Q: What does r²SCAN+rVV10 give for LiFeSe$_{2}$ [R3m, No. 160]?
A: The highest magnetic moment on any atom is 3.50 μ_B, the spontaneous magnetization is 0.00 T and the E(lowest non-FM order) − E(FM) is -250 meV per magnetic atom.

Task: estimate the r²SCAN+rVV10 result for Cs$_{2}$HgSnPo$_{4}$ [P4/nbm, No. 125].
Answer: magnetic moment 0.0 Bohr magnetons per atom

Q: What does r²SCAN+U give for tetragonal bilayer Ruddlesden–Popper La$_{3}$Ni$_{2}$O$_{7}$?
A: The formation enthalpy is -2.8 eV atom⁻¹.

Q: What does r²SCAN+rVV10 give for Ac$_{2}$MnO$_{4}$ [I4/mmm, No. 139]?
A: The mass density is 8.43 g cm⁻³, the E$_{compound}$ − E$_{competing}$ phases is 93 meV/atom and the cohesion energy is 6.34 eV atom⁻¹.

Task: estimate the HSEsol result for Na$_{4}$TiSe$_{4}$ [P$\bar{4}$2$_{1}$c, No. 114].
Answer: calculated direct band gap 2.82 eV and mass density 3.30 g cm⁻³

Task: estimate the r2SCAN result for the (111) surface plane of Th [Fm$\bar{3}$m, No. 225].
Answer: vacuum work function 3.5 eV
In experiments on Th (Fm-3m), the work function is 3.4 eV (value at 0 K).

Q: What does r2SCAN give for TlCuMnO2 [Ima2]?
A: The highest magnetic moment on any atom is 3.85 μ_B, the spontaneous magnetization is 0.00 T and the E(lowest non-FM order) − E(FM) is -85 meV per magnetic atom.

Q: What does r²SCAN+U give for Rb$_{2}$NiPdF$_{6}$ [R$\bar{3}$m, No. 166]?
A: The mass density is 4.80 g cm⁻³ and the E$_{compound}$ − E$_{competing}$ phases is 36 meV/atom.

Q: What does PBE give for HfTiMn$_{4}$Rh$_{6}$ [C2/m, No. 12]?
A: The highest magnetic moment on any atom is 3.72 μ_B, the spontaneous magnetization is 1.18 T, the absolute DOS spin polarization at E$_{F}$ is 10 % and the E(lowest non-FM order) − E(FM) is 5 meV per magnetic atom.

Task: estimate the the Wannier-Mott model (on r²SCAN's masses and permittivity) result for Ag$_{2}$PdCl$_{5}$ [P$\bar{1}$, No. 2].
Answer: calculated exciton binding energy E$_{b}$ accounted for in the optical band gap 0.04 eV

Task: estimate the r2SCAN result for Th3NiSi [Pmc21].
Answer: formation enthalpy -0.4 eV atom⁻¹

Task: estimate the r2SCAN result for TmCuAu6 [Fm-3m] (remark: 4f moments left out).
Answer: magnetic moment 0.0 Bohr magnetons per atom

Q: What does PBE give for DyMg$_{3}$ [Fm$\bar{3}$m, No. 225] (remark: 4f moments left out)?
A: The magnetic moment is 0.0 Bohr magnetons per atom.

Task: estimate the PBE result for Ti$_{2}$Si [I4/mcm, No. 140].
Answer: formation enthalpy -0.7 eV atom⁻¹

Q: What does r²SCAN+rVV10 give for K$_{2}$ZnBr$_{4}$ [P2$_{1}$, No. 4]?
A: The calculated band gap is 4.3 eV.

Q: What does r²SCAN+rVV10 give for K2NaSc3Zr2O10 [Cm]?
A: The mean atomic volume is 15 A^3/atom.

Q: What does r2SCAN give for LiTlSe$_{2}$ [P$\bar{3}$m1, No. 164]?
A: The mean atomic volume is 23 A^3/atom.

Task: estimate the PBE result for Hf$_{6}$O$_{9}$N$_{2}$ [P1, No. 1].
Answer: mean atomic volume 13 A^3/atom

Q: What does r²SCAN+rVV10 give for Zr$_{2}$Se$_{3}$S [P$\bar{3}$m1, No. 164]?
A: The magnetic moment is 0.0 Bohr magnetons per atom.

Task: estimate the r²SCAN+D4 result for Lu$_{2}$Ag$_{2}$OSe$_{3}$ [P2$_{1}$, No. 4].
Answer: formation enthalpy -1.7 eV atom⁻¹

Task: estimate the r²SCAN+U result for AgCo2Cl6 [C2/m].
Answer: magnetic moment 0.0 Bohr magnetons per atom

Q: What does r²SCAN+U fit to orders, Monte Carlo give for FeCr(BO$_{3}$)$_{2}$ [R$\bar{3}$, No. 148] (transition: Curie)?
A: The Curie point from a fit to magnetic orderings is 169 K.

Q: What does r2SCAN give for Na3GaSnO5 [Pna21]?
A: The calculated direct band gap is 2.76 eV and the calculated energy gap including spin-orbit interaction is 2.74 eV.

Task: estimate the r²SCAN+rVV10 result for chalcopyrite InAlAs$_{2}$.
Answer: mass density 4.81 g cm⁻³, E$_{compound}$ − E$_{competing}$ phases 0 meV/atom and cohesion energy 3.61 eV atom⁻¹